Simulation summary

| Compound | Space group | Method | Volume [Å³ per atom] |
|---|---|---|---|
| Pt4Au | R-3m, no. 166 | DFT-LDA | 15.2 |